Calculated properties

We ran HSE06 on Sc2(CN2)3 [R-3c] and found that its calculated band gap E$_{g}$ is 4.67 eV.

When ZrAt2Cl [Cmcm] is calculated with HSE06, the calculated band gap E$_{g}$ is 0.00 eV.

We ran GW (G0W0@r²SCAN) on BaNi(PO4)2 [C2/m] and found that its calculated band gap E$_{g}$ is 2.09 eV.

We ran HSE06 on MnSO3·3H2O [P212121] and found that its calculated band gap E$_{g}$ is 6.06 eV.

We ran HSE06 on CdInGaTe2Se2 [C2] and found that its calculated band gap E$_{g}$ is 1.80 eV.

We ran HSE06 on Fe$_{5}$Ge$_{3}$O$_{12}$ [Fdd2] and found that its calculated band gap E$_{g}$ is 1.59 eV.

We ran r²SCAN+U on BaMn(SO4)2 [C2/m] and found that its calculated band gap E$_{g}$ is 4.88 eV.

When TiNbO$_{4}$ [Cm] is calculated with r²SCAN+U, the calculated band gap E$_{g}$ is 0.15 eV.

When Sr$_{2}$CuPdO$_{5}$ [Cmc2$_{1}$] is calculated with HSE06, the calculated band gap E$_{g}$ is 1.39 eV.

When Ag$_{3}$ZrCl$_{7}$ [Cm] is calculated with HSE06, the calculated band gap E$_{g}$ is 3.50 eV.

When AlAm$_{3}$O$_{5}$ [I4/mcm] is calculated with HSE06, the calculated band gap E$_{g}$ is 0.00 eV.

When SrIr [Cmcm] is calculated with r²SCAN, the calculated band gap E$_{g}$ is 0.00 eV.

When KNa$_{2}$AsS$_{4}$ [I$\bar{4}$2m] is calculated with HSE06, the calculated band gap E$_{g}$ is 3.12 eV.

When Li$_{5}$IrO$_{5}$ [C2/m] is calculated with r²SCAN, the calculated band gap E$_{g}$ is 0.00 eV.

When Sr4GaP4 [P42/nmc] is calculated with HSE06, the calculated band gap E$_{g}$ is 0.00 eV.

When Cu$_{4}$Si [Imma] is calculated with r²SCAN, the calculated band gap E$_{g}$ is 0.00 eV.

We ran HSE06 on CsSF5 [P21/m] and found that its calculated band gap E$_{g}$ is 6.70 eV.

We ran HSE06 on AuScS$_{2}$ [C2/c] and found that its calculated band gap E$_{g}$ is 1.88 eV.

When C17H15N2O2 [Cc] is calculated with HSE06, the calculated band gap E$_{g}$ is 1.91 eV.

We ran HSE06 on Pb5As3O9Cl [P63/m] and found that its calculated band gap E$_{g}$ is 3.65 eV.

When Zr3Co2RhGa3 [P-62m] is calculated with r²SCAN, the calculated band gap E$_{g}$ is 0.00 eV.

We ran r²SCAN on Ca$_{3}$Ni$_{2}$Ga$_{3}$ [Cmcm] and found that its calculated band gap E$_{g}$ is 0.00 eV.

When half-Heusler TiPdSb is calculated with r²SCAN, the calculated band gap E$_{g}$ is 0.00 eV.

We ran r²SCAN on CaAg$_{8}$Ga$_{4}$ [I4/mmm] and found that its calculated band gap E$_{g}$ is 0.00 eV.

We ran r²SCAN on Sc$_{5}$MgZr$_{2}$ [P$\bar{1}$] and found that its calculated band gap E$_{g}$ is 0.00 eV.

We ran r²SCAN on HfNbNiSi$_{2}$ [C2/m] and found that its calculated band gap E$_{g}$ is 0.00 eV.

When Cu$_{2}$In$_{2}$TeS$_{3}$ [C2] is calculated with r²SCAN, the calculated band gap E$_{g}$ is 0.34 eV.

When ordered GeSe$_{0.25}$S$_{0.75}$ [P$\bar{1}$] is calculated with GW (G0W0@r²SCAN), the calculated band gap E$_{g}$ is 1.81 eV.

We ran HSE06 on SrCeO$_{2}$I [Cmcm] and found that its calculated band gap E$_{g}$ is 2.36 eV.

We ran HSE06 on RuPdPt$_{6}$ [P4/mmm] and found that its calculated band gap E$_{g}$ is 0.00 eV.

When CePuO4 [R-3m] is calculated with HSE06, the calculated band gap E$_{g}$ is 2.52 eV.

We ran HSE06 on Rb$_{2}$Na$_{2}$CdP$_{2}$ [R$\bar{3}$m] and found that its calculated band gap E$_{g}$ is 1.42 eV.